When a neutral In-on-Sc antisite (In_Sc) (site 2 of 3) in InSc₆YN₈ (space group Cmmm) (32-atom supercell, elemental reference states) is calculated with r2SCAN (remark: doubtful: it includes the strain energy of another functional's geometry), the formation energy is 4.65 eV.

We ran HSE06 on a (112̄0) surface slab of SnMgAs₂ (film thickness ~9 Å, plane indexed on the ordered lattice, Sb replacing the outermost As atoms) and found that its electron affinity is 4.44 eV.

When ordered Ta₀.₅Nb₀.₅P (space group Imm2) is calculated with PBE (remark: doubtful: it includes the strain energy of another functional's geometry), the ΔEf is -1.00 eV/atom.

When Pd₄LaSrAs₄ (space group C2/m) is calculated with PBEsol, the separation of the closest pair of atoms is 2.511 Å.